Within r2SCAN with HSE06 band edges, the Fe_C defect in 3C-SiC [F-43m, no. 216] (remark: such peaks were too low in GaN; this method missed its lab check on levels) is found to have a PL peak position for radiative electron capture by the +2 charge state of 0.67 eV.